{"compound": "MoS2", "system": "Mo primary knock-on atom (PKA), 2H, PKA with 6 S neighbours, 150 atoms, T = 0 K, r2SCAN+rVV10 lattice, direction [-0.32 1 -0.68 -0.47], 16° from the closest bond vector, passing 0.7 Å from the S atom 2.3 Å ahead, one run with E_PKA = 22.6 eV", "method": "r2SCAN molecular dynamics", "distance between the recoiling atom and its original site 6.38 fs into the recoil [angstrom]": 0.42, "distance between the recoiling atom and its original site 10 fs into the recoil [angstrom]": 0.64, "distance between the recoiling atom and its original site 14.11 fs into the recoil [angstrom]": 0.86, "distance between the recoiling atom and its original site 20.18 fs into the recoil [angstrom]": 1.10, "distance between the recoiling atom and its original site 30.93 fs into the recoil [angstrom]": 1.44, "distance between the recoiling atom and its original site 45.97 fs into the recoil [angstrom]": 1.90}
{"compound": "m-ZrO2", "system": "nearest-neighbor Ti(Zr)–Ca(Zr) pair, ground-state configuration in each charge state", "method": "DFT (r2SCAN)", "remark": "the pair may not be bound; not checked against measurements", "V_rel (q = -3, E_F = VBM) [Å^3]": 9.0, "trace of the relaxation volume tensor for q = -3, E_F at the CBM [Å^3]": 8.7}
{"compound": "aq. reaction producing GeH3(ONH2) + SiH4 from NH2OH + SiH3(GeH3)", "system": "undissociated solutes at 1 mol L⁻¹ in pure water, no explicit solvent molecules", "method": "PBE0-D3(BJ)/SMD//B3LYP-D4", "remark": "checked against only a few measurements", "Gibbs free energy of reaction at 25 °C [kJ/mol]": 12.1}
{"compound": "Bi segregated at the Σ5 (210)[001] symmetric tilt grain boundary in bcc Mo", "system": "A = 0.89 nm² per solute", "method": "DFT (r2SCAN)", "remark": "not checked against measurements", "segregation energy to the free surface, referenced to a substitutional solute in bulk Mo, without solute migration to another surface site after cleavage (negative favours segregation) [eV]": -3.80}
{"compound": "homogeneous gas-phase protolytic reaction between SiH2Cl2 and CH3SH producing SiH2ClSCH3 and HCl", "method": "CCSD(T)//ωB97X-D3(BJ)", "molar reaction enthalpy Δ_rH at T = 298 K [kJ/mol]": 30.5}
{"compound": "binding of C6H4O2²⁻ to [La(C6H4O2)(H2O)7]⁺ in water to give [La(C6H4O2)2(H2O)5]⁻ and 2 H2O", "system": "ligand, in any protonation state: catecholate", "method": "LC-ωPBE-D3(BJ)/SMD//B3LYP-D4 with no outer waters", "remark": "the same calculation in ωB97M-V/SMD missed its lab check; the method's mean absolute error on like measurements is 10.4 log units", "log10 K_assoc at T = 25 °C": 15.5}
{"compound": "HfZrO4", "space_group": "Pc", "system": "C on O's site next to interstitial H, on the O site with 2 Hf + 2 Zr neighbours at a mean 2.19 Å, net spin 1 μB at charge 0 and 0 μB at charge -1, in a metastable form at charge 0", "method": "HISS", "remark": "one charge is never the lowest (negative U); the host also self-traps holes; such values missed their lab check", "spectral width of the emission at T = 0 K (h⁺ capture, initial q = -1) [eV]": 0.51}
{"compound": "tetragonal CaAl4", "space_group": "#139", "system": "nearest-neighbor V(Ca)–O(i) pair", "method": "LAK + defect scattering theory", "remark": "not checked against measurements", "Δρ_0,avg/c in the dilute limit [μΩ cm per at.%]": 40.9}